Computed values

crystal  symmetry  case  theory  remark  result
hexagonal Fe₆Ge₂B  P6̄2m  -  DFT (r2SCAN)  -  max. atomic moment 2.51 μB; saturation magnetisation μ_0M_s 1.56 T; absolute DOS spin polarization at EF 72 %; FM stabilisation energy against the most favourable competing order 38 meV per magnetic atom
cadmium thiogallate (CdGa₂S₄)  -  (101)-oriented surface  r2SCAN+rVV10  may be polar  surface energy per unit area 0.68 J m⁻²
tetragonal K₄OI₂  I4/mmm  -  DFT (r2SCAN)  -  heat of formation -1.52 eV/atom
naquite (iron monosilicide)  -  -  DFT (r2SCAN)  -  particle elongation (Gibbs–Wulff construction) 1; flatness of the Wulff polyhedron 1; surface energy weighted by Wulff facet area fractions 2.142 J m⁻²; formation energy E_f of 5 nm NPs -0.092 eV/atom; sphericity of the Wulff shape 0.97
monoclinic Hf₂Ta₂C₃  C2/m  silicon at an interstitial site (Siᵢ)  DFT (r2SCAN)  -  interstitial silicon binding energy -2.03 eV; change in cell volume induced by one extra silicon atom 12.6 Å^3; change in total magnetic moment of the cell on adding one Si atom 0.00 μB
orthorhombic Zr₄CN(110) slab  Imma  -  DFT (r2SCAN)  -  work function φ 3.49 eV
MgZn4Te5  P3m1  As on Te's site  the study of a defect (r2SCAN+rVV10, along one configuration coordinate)  -  FWHM of the defect emission band at 300 K 0.36 eV; defect Huang-Rhys factor S 13.4
monoclinic Cu₃Sn₄  C2/m  -  r2SCAN+rVV10  with most of the surface rearranged  particle elongation (Gibbs–Wulff construction) 1.19; flatness of the Wulff polyhedron 1.13; Wulff area ratio A_{hkl}/A_total for the dominant form 19 %; surface energy weighted by Wulff facet area fractions 0.773 J m⁻²; formation energy E_f of 5 nm NPs 0.166 eV/atom; sphericity of the Wulff shape 0.94